{"compound": "monoclinic NaAgAuAs", "space_group": "No. 12", "system": "SL with (m, n) = (2, 2)", "method": "PBE", "mean separation ⟨d⟩ between sodium and its 15 closest neighbors [angstrom]": 3.346, "mean separation ⟨d⟩ between silver and its 15 closest neighbors [angstrom]": 3.248}